Calculated properties

tetragonal rutile stannic oxide, (V_O + N_O) complex, charge +2, spin 1/2, about C2v symmetry, nucleus: Sn with 4 O at 1.96 to 2.04 Å and 1 N at 2.07 Å, 2.07 Å from the atom with the most spin, mean of 2 alike | r2SCAN on HSE06 geometries (remark: the isotropic part lacks core polarization) | isotropic component of the tin-119 hyperfine tensor 450 MHz | anisotropic ¹¹⁹Sn hyperfine coupling constant b (A∥ = a + 2b) 11.2 MHz